Within r²SCAN+rVV10//rev-vdW-DF2, an adlayer of dmap on Al-terminated NiAl(100) (1.0 nm² cell, dmap: 1-dimethylamino-2-propoxide) (remark: not checked against measurements; a forced packing, past saturation) is found to have an adlayer energy of formation normalised per adsorbate, 5.0 adsorbates per nm², reference gases CH4, H2O, NH3 and H2 of 3.59 eV and an adlayer energy of formation normalised per adsorbate, 6.0 adsorbates per nm², reference gases CH4, H2O, NH3 and H2 of 4.38 eV.